Calculated properties

reaction Fe(CO)3(N2)(g) + e⁻ → Fe(CO)3⁻(g) + N2(g) / CCSD(T)//ωB97X-D3(BJ) (remark: not checked against measurements; some of this molecule's thresholds have a large triples correction; spin-contaminated; a ground state's spin is unsure) / reaction threshold energy from thermochemistry at 0 K -0.94 eV